acetone adsorbed on bare NiAl(110), coverage 1.08 per nm², intact
functional: rev-vdW-DF2
shortest bond from adsorbate C to surface Ni: 1.98 Å

CHC(CH)OH on the (111) surface of nickel
functional: rev-vdW-DF2
shortest bond from adsorbate C to surface Ni: 1.89 Å
C-H bond length within the adsorbate: 1.11 Å
C-C bond length within the adsorbate: 1.43 Å
C-O bond length within the adsorbate: 1.36 Å
O-H bond length within the adsorbate: 0.98 Å

CH2CN adsorbed on Ni/Si-terminated NiSi(111)
functional: rev-vdW-DF2
shortest bond from adsorbate C to surface Ni: 2.11 Å
shortest bond from adsorbate C to surface Si: 1.92 Å
shortest bond from adsorbate N to surface Si: 1.78 Å
C-H bond length within the adsorbate: 1.09 Å
C-C bond length within the adsorbate: 1.40 Å
C-N bond length within the adsorbate: 1.42 Å

cyclo[C(CHCH2)CHCHCHCH]* on Ni-terminated δ-Ni2Si(100) (b < a < c setting)
functional: rev-vdW-DF2
shortest bond from adsorbate C to surface Ni: 2.04 Å
longest C-C bond length within the adsorbate: 1.47 Å